Formula, Case, Method, Remark, Quadrupole coupling C_Q of ¹⁷O [MHz]
amorphous InGaZnO4, "O atom (bonded to 1 Ga and 3 Zn at 1.86 to 2.03 Å), defect-free, quenched sample 7", r2SCAN with semicore states, such values missed their lab check; a learned potential made the glass, -2.75